Pt19Ag6Au5B4 [P1, no. 1] | r2SCAN | bulk modulus 197 GPa
Nd11Ni4In9 [Cmmm, no. 65] | r2SCAN | bulk modulus 62 GPa
CoPt3Sn4 [Cmce] | r2SCAN | bulk modulus 131 GPa
BaPd3O4 [Pm-3n, no. 223] | r2SCAN | bulk modulus 159 GPa
Al2Ge3O9 [P321, no. 150] | r2SCAN | bulk modulus 110 GPa
SbO2F [P2_1/c, no. 14] | r²SCAN+rVV10 | bulk modulus 66 GPa
ordered Ta0.6Nb0.4C [I4/mmm, no. 139] | r2SCAN | bulk modulus 329 GPa
HfNi2Zn3 [P6/mmm, no. 191] | r2SCAN | bulk modulus 154 GPa